Calculated properties

- α-cristobalite SiO2(101) with 4.9 single silanols per nm², etch step (*O)3SiH + H2O(g) → (*O)2SiH(OH) + *OH (H2O breaking the Si-O back bond), 1.63 nm² cell: ωB97M-V//r2SCAN+rVV10 with a CCSD(T) cluster correction (remark: not checked against measurements) adsorption energy before reaction (negative if bound) -0.62 eV, reaction energy (from the separated reactants to the product) 0.45 eV
- Si(111) covered by 1 ML H (one per top Si atom), etch step (*Si)2SiCl2 + HCl(g) → (*Si)SiCl3 + *SiH (HCl breaking the Si-Si back bond; once the site has reacted with 1 HCl), cell area 1.15 nm²: rev-vdW-DF2//r2SCAN+rVV10 (remark: not checked against measurements) adsorption energy before reaction (negative if bound) -0.21 eV, reaction energy (from the separated reactants to the product) -0.38 eV
- hydrogen-passivated silicon (001) surface with 2×1 periodicity, reaction SnH4(g) + H* → SnH3* + H2(g) (exchange with a surface group; the two bonds swap partners) at a surface Ge atom next to Ge, surface supercell of 2.36 nm²: ωB97M-V//r2SCAN+rVV10 with a CCSD(T) cluster correction (remark: not checked against measurements) adsorption energy before reaction (negative if bound) -0.31 eV, reaction energy (from the separated reactants to the separated products) -0.68 eV, reaction energy (from the separated reactants to the adsorbed products, before desorption) -0.76 eV, desorption energy of the gaseous product 0.07 eV
- H-covered 4H-SiC(0001) with bilayer steps, reaction SiH3(g) + H* → SiH4(g) (abstraction by a radical) at a surface C atom at a step's edge, 2.62 nm² cell: ωB97M-V//r2SCAN+rVV10 (remark: not checked against measurements) adsorption energy before reaction (negative if bound) -0.24 eV, reaction energy (from the separated reactants to the separated products) 0.48 eV, reaction energy (from the separated reactants to the adsorbed products, before desorption) 0.21 eV, desorption energy of the gaseous product 0.27 eV